At the harmonic transition-state theory on r2SCAN+rVV10//rev-vdW-DF2 level, the dissociation of WCl5* into WCl4* and Cl* on the Si-terminated (112) surface of tetragonal WSi2 precovered with 14.5 Si/nm² (1.24 nm² cell) (remark: the same calculation in rev-vdW-DF2 missed its lab check on clean surfaces' barriers; the search may have missed a lower arrangement of the layer) shows a 200 °C forward rate constant, log10(k/s⁻¹) of 10.2, a 300 °C forward rate constant, log10(k/s⁻¹) of 10.6, a 400 °C forward rate constant, log10(k/s⁻¹) of 11.0 and a log10 of the fraction of gas-phase collisions with the surface that lead to reaction at 300 °C of 0.0.
At the harmonic transition-state theory on optB88-vdW//rev-vdW-DF2 level, the elementary step CH3CHCH* + * → CH3CCH* + H* on Rh(211) (remark: the same calculation in rev-vdW-DF2 missed its lab check on barriers) shows a 200 °C forward rate constant, log10(k/s⁻¹) of 8.9, a 300 °C forward rate constant, log10(k/s⁻¹) of 9.6, a 400 °C forward rate constant, log10(k/s⁻¹) of 10.0 and a common logarithm of the rate constant of the back reaction in s⁻¹ per site, at 300 °C and unit coverages of 5.3.
According to harmonic transition-state theory on optB88-vdW//rev-vdW-DF2, TaBr_ads + H_ads -> Ta_ads + HBr_ads on TaSi2(10-12) (Si-terminated) (remark: the same calculation in rev-vdW-DF2 missed its lab check on barriers; the saddle is mainly another motion than the bond's breaking) has a log10 of the forward rate constant in s⁻¹ at 200 °C, per site at unit coverages of -15.4, a log10 of the forward rate constant in s⁻¹ at 300 °C, per site at unit coverages of -10.2, a log10 of the forward rate constant in s⁻¹ at 400 °C, per site at unit coverages of -6.6 and a common logarithm of the rate constant of the back reaction in s⁻¹ per site, at 300 °C and unit coverages of 12.6.
At the harmonic transition-state theory on r2SCAN+rVV10//rev-vdW-DF2 level, the reaction CpH* → (Cp)* + H* on Al-terminated θ-CuAl2(001) (remark: the same calculation in rev-vdW-DF2 missed its lab check on barriers) shows a 200 °C forward rate constant, log10(k/s⁻¹) of 1.1, a 300 °C forward rate constant, log10(k/s⁻¹) of 3.3, a 400 °C forward rate constant, log10(k/s⁻¹) of 4.8, a common logarithm of the rate constant of the back reaction in s⁻¹ per site, at 300 °C and unit coverages of 6.2 and a log10 of the fraction of gas-phase collisions with the surface that lead to reaction at 300 °C of -0.3.
At the harmonic transition-state theory on r2SCAN+rVV10//rev-vdW-DF2 level, the reaction N(CH3)2* + N2H4* → HN(CH3)2* + NH2NH* on Mo(111) (remark: the same calculation in rev-vdW-DF2 missed its lab check on barriers) shows a log10 of the forward rate constant in s⁻¹ at 200 °C, per site at unit coverages of 9.4, a log10 of the forward rate constant in s⁻¹ at 300 °C, per site at unit coverages of 10.0, a log10 of the forward rate constant in s⁻¹ at 400 °C, per site at unit coverages of 10.5 and a common logarithm of the rate constant of the back reaction in s⁻¹ per site, at 300 °C and unit coverages of 5.5.
At the harmonic transition-state theory on r2SCAN+rVV10//rev-vdW-DF2 level, Ir(CH2CHCH2)2* dissociation to Ir(CH2CHCH2)(CH2CHCH)* + H* on Si-terminated IrSi(011) (cell axes ordered b < a < c) (remark: the same calculation in rev-vdW-DF2 missed its lab check on barriers) shows a 200 °C forward rate constant, log10(k/s⁻¹) of 5.9, a 300 °C forward rate constant, log10(k/s⁻¹) of 7.4, a 400 °C forward rate constant, log10(k/s⁻¹) of 8.4 and a common logarithm of the rate constant of the back reaction in s⁻¹ per site, at 300 °C and unit coverages of 4.4.
At the harmonic transition-state theory on r2SCAN+rVV10//rev-vdW-DF2 level, dissociation of adsorbed H2O into OH* and H* on Si-terminated CoSi2(111) (remark: the same calculation in rev-vdW-DF2 missed its lab check on barriers) shows a 200 °C forward rate constant, log10(k/s⁻¹) of 10.0, a 300 °C forward rate constant, log10(k/s⁻¹) of 10.4, a 400 °C forward rate constant, log10(k/s⁻¹) of 10.6, a common logarithm of the rate constant of the back reaction in s⁻¹ per site, at 300 °C and unit coverages of 2.1 and a log10 of the fraction of gas-phase collisions with the surface that lead to reaction at 300 °C of -1.1.
At the harmonic transition-state theory on r2SCAN+rVV10//rev-vdW-DF2 level, loss of a C atom from CCHCH(C)O* to the Ru(0001) surface, leaving CCHCHO* + C* (remark: the same calculation in rev-vdW-DF2 missed its lab check on barriers) shows a 200 °C forward rate constant, log10(k/s⁻¹) of 6.3, a 300 °C forward rate constant, log10(k/s⁻¹) of 7.6, a 400 °C forward rate constant, log10(k/s⁻¹) of 8.5 and a common logarithm of the rate constant of the back reaction in s⁻¹ per site, at 300 °C and unit coverages of -0.6.
According to harmonic transition-state theory on RPBE//rev-vdW-DF2, SiH2(CH3)2* → SiH2CH3* + CH3* on Cu(111) (remark: only an estimate, as no saddle converged; the reactant is unbound in this method, so this means little) has a 200 °C forward rate constant, log10(k/s⁻¹) of 0.8, a 300 °C forward rate constant, log10(k/s⁻¹) of 2.9 and a 400 °C forward rate constant, log10(k/s⁻¹) of 4.3.
At the harmonic transition-state theory on rev-vdW-DF2 level, HI* → H* + I* on Al/Ni-terminated NiAl(110) (remark: this method missed its lab check on barriers; no saddle, as the path falls straight to the products) shows a 200 °C forward rate constant, log10(k/s⁻¹) of 12.3, a 300 °C forward rate constant, log10(k/s⁻¹) of 12.3, a 400 °C forward rate constant, log10(k/s⁻¹) of 12.3, a common logarithm of the rate constant of the back reaction in s⁻¹ per site, at 300 °C and unit coverages of 0.3 and a log10 of the fraction of gas-phase collisions with the surface that lead to reaction at 300 °C of 0.0.
According to harmonic transition-state theory on r2SCAN+rVV10//rev-vdW-DF2, the reaction TiCpNCl* → TiNCl* + (Cp)* on N/Ti-terminated TiN(100) (remark: the same calculation in rev-vdW-DF2 missed its lab check on barriers; DFT didn't follow the whole path) has a 200 °C forward rate constant, log10(k/s⁻¹) of 0.1, a 300 °C forward rate constant, log10(k/s⁻¹) of 2.4, a 400 °C forward rate constant, log10(k/s⁻¹) of 4.0 and a common logarithm of the rate constant of the back reaction in s⁻¹ per site, at 300 °C and unit coverages of 11.7.
At the harmonic transition-state theory on optB88-vdW//rev-vdW-DF2 level, Ta(NH3)Cl* → Ta(NH3)* + Cl* on the N-terminated ε-TaN(10-11) surface (remark: the same calculation in rev-vdW-DF2 missed its lab check on barriers) shows a 200 °C forward rate constant, log10(k/s⁻¹) of 6.2, a 300 °C forward rate constant, log10(k/s⁻¹) of 7.3, a 400 °C forward rate constant, log10(k/s⁻¹) of 8.1 and a common logarithm of the rate constant of the back reaction in s⁻¹ per site, at 300 °C and unit coverages of 8.1.
At the harmonic transition-state theory on optB88-vdW//rev-vdW-DF2 level, the elementary step CH3C(O)N* + * → CH3CO* + N* on Co(0001) (remark: the same calculation in rev-vdW-DF2 missed its lab check on barriers) shows a 200 °C forward rate constant, log10(k/s⁻¹) of 4.0, a 300 °C forward rate constant, log10(k/s⁻¹) of 5.4, a 400 °C forward rate constant, log10(k/s⁻¹) of 6.4 and a common logarithm of the rate constant of the back reaction in s⁻¹ per site, at 300 °C and unit coverages of 7.3.
At the harmonic transition-state theory on RPBE//rev-vdW-DF2 level, the reaction Ni(tmeda)Cl2* + SiI3* → Ni(tmeda)Cl* + SiClI3* on Ni-terminated δ-Ni2Si(100) (axes b < a < c) (tmeda: tetramethylethylenediamine) (remark: close to its periodic image, so may depend on the cell's size; only an estimate, as no saddle converged; further bonds break past the saddle) shows a log10 of the forward rate constant in s⁻¹ at 200 °C, per site at unit coverages of -2.7, a log10 of the forward rate constant in s⁻¹ at 300 °C, per site at unit coverages of 0.2, a log10 of the forward rate constant in s⁻¹ at 400 °C, per site at unit coverages of 2.2 and a common logarithm of the rate constant of the back reaction in s⁻¹ per site, at 300 °C and unit coverages of 2.6.
According to harmonic transition-state theory on r2SCAN+rVV10//rev-vdW-DF2, the reaction CH3C* → CH3* + C* on Si-terminated tetragonal MoSi2(112) (remark: the same calculation in rev-vdW-DF2 missed its lab check on barriers) has a 200 °C forward rate constant, log10(k/s⁻¹) of -12.9, a 300 °C forward rate constant, log10(k/s⁻¹) of -8.3 and a 400 °C forward rate constant, log10(k/s⁻¹) of -5.0.
At the harmonic transition-state theory on r2SCAN+rVV10//rev-vdW-DF2 level, the reaction Al(C2H5)2(Cp)* → Al(C2H5)2* + (Cp)* on Al-terminated Al3Ti(110) (remark: the same calculation in rev-vdW-DF2 missed its lab check on barriers; the barrier may be far too high, as the path may not begin at the reactant's lowest pose; DFT didn't follow the whole path) shows a 200 °C forward rate constant, log10(k/s⁻¹) of 6.6, a 300 °C forward rate constant, log10(k/s⁻¹) of 7.8, a 400 °C forward rate constant, log10(k/s⁻¹) of 8.7, a common logarithm of the rate constant of the back reaction in s⁻¹ per site, at 300 °C and unit coverages of 2.6 and a log10 of the fraction of gas-phase collisions with the surface that lead to reaction at 300 °C of -1.3.
According to harmonic transition-state theory on rev-vdW-DF2, the reaction AlHCl2* → AlHCl* + Cl* on W(110) (remark: this method missed its lab check on barriers) has a 200 °C forward rate constant, log10(k/s⁻¹) of 12.5, a 300 °C forward rate constant, log10(k/s⁻¹) of 12.5, a 400 °C forward rate constant, log10(k/s⁻¹) of 12.5, a common logarithm of the rate constant of the back reaction in s⁻¹ per site, at 300 °C and unit coverages of 9.4 and a log10 of the fraction of gas-phase collisions with the surface that lead to reaction at 300 °C of 0.0.
According to harmonic transition-state theory on r2SCAN+rVV10//rev-vdW-DF2, the reaction CH3C(CH2)NH2* → CH2C(CH2)NH2* + H* on Mo/N-terminated β-Mo2N(001) (remark: the same calculation in rev-vdW-DF2 missed its lab check on barriers) has a 200 °C forward rate constant, log10(k/s⁻¹) of 8.1, a 300 °C forward rate constant, log10(k/s⁻¹) of 8.9, a 400 °C forward rate constant, log10(k/s⁻¹) of 9.5 and a log10 of the fraction of gas-phase collisions with the surface that lead to reaction at 300 °C of 0.0.
At the harmonic transition-state theory on optB88-vdW//rev-vdW-DF2 level, breakdown of Al(CH2CHCH2)I2 already adsorbed on Al/Ir-terminated IrAl(110) into AlI2* and CH2CHCH2* (remark: the same calculation in rev-vdW-DF2 missed its lab check on barriers) shows a 200 °C forward rate constant, log10(k/s⁻¹) of 4.1, a 300 °C forward rate constant, log10(k/s⁻¹) of 5.7, a 400 °C forward rate constant, log10(k/s⁻¹) of 6.9, a common logarithm of the rate constant of the back reaction in s⁻¹ per site, at 300 °C and unit coverages of 6.1 and a log10 of the fraction of gas-phase collisions with the surface that lead to reaction at 300 °C of 0.0.
At the harmonic transition-state theory on rev-vdW-DF2 level, the reaction Ti(N(CH3)2)* → Ti(CH3NCH2)* + H* on Si/Ti-terminated C54-TiSi2(131) (axes a < b < c) (remark: this method missed its lab check on barriers; the barrier may be too low, as DFT didn't follow the whole path) shows a 200 °C forward rate constant, log10(k/s⁻¹) of 7.7, a 300 °C forward rate constant, log10(k/s⁻¹) of 8.6, a 400 °C forward rate constant, log10(k/s⁻¹) of 9.2 and a common logarithm of the rate constant of the back reaction in s⁻¹ per site, at 300 °C and unit coverages of 10.1.
At the harmonic transition-state theory on optB88-vdW//rev-vdW-DF2 level, the surface reaction C5H4(C2H5)* + O* → cyclo[C(CHCH3)CHCHCHCH]* + OH* on the (111) facet of Ir (remark: the same calculation in rev-vdW-DF2 missed its lab check on barriers; the barrier may be too low, as DFT didn't follow the whole path) shows a log10 of the forward rate constant in s⁻¹ at 200 °C, per site at unit coverages of 2.9, a log10 of the forward rate constant in s⁻¹ at 300 °C, per site at unit coverages of 4.7, a log10 of the forward rate constant in s⁻¹ at 400 °C, per site at unit coverages of 6.0 and a common logarithm of the rate constant of the back reaction in s⁻¹ per site, at 300 °C and unit coverages of 2.6.
At the harmonic transition-state theory on RPBE//rev-vdW-DF2 level, breakdown of Rh(CH2CHCH2)2(CH2CHCH) already adsorbed on Al/Rh-terminated RhAl(110) into Rh(CH2CHCH2)2* and CH2CHCH* shows a 200 °C forward rate constant, log10(k/s⁻¹) of 10.2, a 300 °C forward rate constant, log10(k/s⁻¹) of 10.9, a 400 °C forward rate constant, log10(k/s⁻¹) of 11.3 and a common logarithm of the rate constant of the back reaction in s⁻¹ per site, at 300 °C and unit coverages of 6.6.
At the harmonic transition-state theory on r2SCAN+rVV10//rev-vdW-DF2 level, the reaction OH* → H* + O* on Al-terminated RuAl(100) precovered with 20.5 O per nm² (1.07 nm² cell) (remark: the same calculation in rev-vdW-DF2 missed its lab check on clean surfaces' barriers; the surface itself rearranges; the layer rearranges into a higher form than its reference, and a lower one may exist; an adsorbed state may be short-lived; the layer has a lower arrangement that the search missed; the barrier may be too high, as the path starts above the reactants' lowest state; the saddle has no imaginary mode on a rigid slab; may include a further rebuilding of the surface) shows a 200 °C forward rate constant, log10(k/s⁻¹) of -16.7, a 300 °C forward rate constant, log10(k/s⁻¹) of -11.5 and a 400 °C forward rate constant, log10(k/s⁻¹) of -7.8.
According to harmonic transition-state theory on optB88-vdW//rev-vdW-DF2, the reaction CH3NH* → CH3N* + H* on Si-terminated ZrSi2(021) (axes c < a < b) (remark: the same calculation in rev-vdW-DF2 missed its lab check on barriers) has a 200 °C forward rate constant, log10(k/s⁻¹) of 1.4, a 300 °C forward rate constant, log10(k/s⁻¹) of 3.5, a 400 °C forward rate constant, log10(k/s⁻¹) of 4.9 and a common logarithm of the rate constant of the back reaction in s⁻¹ per site, at 300 °C and unit coverages of 0.9.